Computed values

a-InGaZnO (In:Ga:Zn = 1:4:1), Ga atom (neighbours O at 1.87, 1.87, 1.91 and 2.01 Å; H at 1.80 Å; nearest metal In at 2.95 Å; 1.8 Å from the defect) at interstitial H (charge -1; as H on metal; nearest metals Ga at 1.8 Å, In at 1.9 Å, Ga at 2.8 Å, Ga at 3.0 Å and Zn at 3.2 Å) | r2SCAN ΔSCF (remark: not checked against measurements; a learned potential made the glass; usually not the lowest form at this charge; without the cell's charged background, about 0.2 eV higher per unit of positive charge) | Ga 2p core-level binding energy shift relative to the Ga average in the defect-free film -0.15 eV
lithium and silicon co-doped AlN, rocksalt phase, at 4.17% and 8.33% of the cation sites, respectively, 0 GPa, Al42Si4Li2N48 quasirandom supercell, single configuration | GGA-PBEsol (remark: the same calculation in HSE06 missed its lab check) | theoretical band gap Eg (counting any defect levels) 3.56 eV
the reaction Si2Cl6* → 2 SiCl3* on Si/Ti-terminated C54-TiSi2(131) (axes a < b < c) | r2SCAN+rVV10//rev-vdW-DF2 (remark: not checked against measurements) | surface reaction energy ΔE, each adsorbate in its own cell -2.84 eV
regular Si-O bond near the interface of HfO2/nitrided SiO2 on Si(001), 1.4 Å into the amorphous SiO2 from interface 2, the first interface of SiO2 with HfO2, total charge 0, reaction: Si-O + H2 → Si-H + H-O | HSE (remark: one path at one site in one model; an end point may not be fully relaxed; not checked against measurements) | energy of the transition state with respect to the neutral site plus free H2 2.27 eV | energy of the reaction-path end point relative to the neutral site and H2 at infinite separation 1.69 eV
ordered In0.25Al0.75P [P-43m], palladium incorporated on the aluminum sublattice, ordered alloy | G0W0@r2SCAN + r2SCAN relaxation energies (remark: less sure for a partly filled d or f shell; a charge may not be stable; the host's gap may be too narrow; a doubtful quasiparticle; not converged with the cell's size; not checked against measurements) | (2+/1+) thermodynamic transition level above the valence band edge 0.05 eV
pristine Ta(110), ordered monolayer of the phosphonic acid C12H11O3P (R-PO(OH)2 → RPO3H* + ½ H2, R = biphenyl-4-yl), packing density 4.35 molecules/nm², 2 per supercell | rev-vdW-DF2 (remark: this kind of calculation missed its lab check) | monolayer thickness d between the uppermost atoms of the uncoated substrate and of the molecules, neglecting H 11.8 Å
aqueous-phase Ge–Ge cleavage reaction of Ge(OH)2F-GeH3 (a cluster model for Ge) with HF, plus 3 explicit H2O, etchant conc. 1 M, proceeding associatively | ωB97M-V/SMD//B3LYP-D4 (remark: this method missed its lab check; in ωB97M-V/SMD it lies below a neighboring minimum, so is no barrier from that side) | G(TS3, 2 H transfers) − ΣG(isolated reactants) at 25 °C 167.6 kJ/mol
Al3Hf [I4/mmm], free-standing wire, 0.44 nm across and running along [001],, D0_22, 8-atom repeat unit (Al6Hf2) | RPBE on rescaled r2SCAN geometries (remark: not checked against measurements; partly reconstructed from the ideal cut) | energy ΔE above the bulk crystalline phase (T = 0 K) 1.658 eV/atom | excess energy per unit nominal surface area at 0 K 1.68 J/m^2